Formula, Symmetry, Method, Result
BaZn3In2O7, P6_3mc, DFT (r2SCAN), V_zz(Ba) -2.68 ×10²¹ V/m²; electric field gradient asymmetry η at the barium nucleus 0.00; size of the Ba NMR quadrupolar coupling C_Q 15.3 MHz; highest Ba NQR frequency 7.64 MHz; V_zz(Zn) -4.17 ×10²¹ V/m²; electric field gradient asymmetry η at the zinc nucleus 0.94
Hg2TcI8, C2/m, r2SCAN+rVV10, V_zz(Tc) 2.50 ×10²¹ V/m²; electric field gradient asymmetry η at the technetium nucleus 0.10; size of the Tc NMR quadrupolar coupling C_Q 7.81 MHz; highest Tc NQR frequency 1.30 MHz
Ra3Al2Ge2, Immm, DFT (r2SCAN), V_zz(Al) -1.03 ×10²¹ V/m²; electric field gradient asymmetry η at the aluminum nucleus 0.41; size of the Al NMR quadrupolar coupling C_Q 3.64 MHz; highest Al NQR frequency 1.06 MHz; V_zz(Ge) 2.45 ×10²¹ V/m²; electric field gradient asymmetry η at the germanium nucleus 0.58
ScPtIn, P-62m, DFT (r2SCAN), V_zz(Sc) 1.69 ×10²¹ V/m²; electric field gradient asymmetry η at the scandium nucleus 0.21; size of the Sc NMR quadrupolar coupling C_Q 9.00 MHz; highest Sc NQR frequency 1.92 MHz; V_zz(In) 7.86 ×10²¹ V/m²; electric field gradient asymmetry η at the indium nucleus 0.32
Hf8Zn2C3N3, P-3m1, DFT (r2SCAN), V_zz(Zn) -11.3 ×10²¹ V/m²; electric field gradient asymmetry η at the zinc nucleus 0.00; size of the Zn NMR quadrupolar coupling C_Q 33.3 MHz; highest Zn NQR frequency 10.0 MHz
MgHf4Ru5, P4/mmm, DFT (r2SCAN), V_zz(Mg) -0.14 ×10²¹ V/m²; electric field gradient asymmetry η at the magnesium nucleus 0.00; size of the Mg NMR quadrupolar coupling C_Q 0.686 MHz; highest Mg NQR frequency 0.206 MHz
CsTcBr6, C2/m, r2SCAN+rVV10, V_zz(Cs) 3.77 ×10²¹ V/m²; electric field gradient asymmetry η at the cesium nucleus 0.39; size of the Cs NMR quadrupolar coupling C_Q 0.313 MHz; highest Cs NQR frequency 0.066 MHz; V_zz(Tc) 2.69 ×10²¹ V/m²; electric field gradient asymmetry η at the technetium nucleus 0.69
PtBiAs, P213, DFT (r2SCAN), V_zz(Bi) 25.2 ×10²¹ V/m²; electric field gradient asymmetry η at the bismuth nucleus 0.00; size of the Bi NMR quadrupolar coupling C_Q 257 MHz; highest Bi NQR frequency 42.8 MHz; V_zz(As) 1.37 ×10²¹ V/m²; electric field gradient asymmetry η at the arsenic nucleus 0.00
Sr10InRu4O20, I4/m, DFT (r2SCAN), V_zz(In) -9.19 ×10²¹ V/m²; electric field gradient asymmetry η at the indium nucleus 0.00; size of the In NMR quadrupolar coupling C_Q 171 MHz; highest In NQR frequency 28.6 MHz; V_zz(Ru) 3.48 ×10²¹ V/m²; electric field gradient asymmetry η at the ruthenium nucleus 0.40
AuIrS2, P6_3/mmc, DFT (r2SCAN), V_zz(S) 2.11 ×10²¹ V/m²; electric field gradient asymmetry η at the sulfur nucleus 0.00; size of the S NMR quadrupolar coupling C_Q 3.54 MHz; highest S NQR frequency 1.77 MHz
Fr2RbAmF6, R-3m, DFT (r2SCAN), V_zz(Fr) 1.81 ×10²¹ V/m²; electric field gradient asymmetry η at the francium nucleus 0.00; V_zz(Rb) -3.32 ×10²¹ V/m²; electric field gradient asymmetry η at the rubidium nucleus 0.00; size of the Rb NMR quadrupolar coupling C_Q 10.7 MHz; highest Rb NQR frequency 5.37 MHz
Mg2In3Sn, Fmmm, DFT (r2SCAN), V_zz(Sn) -3.19 ×10²¹ V/m²; electric field gradient asymmetry η at the tin nucleus 0.79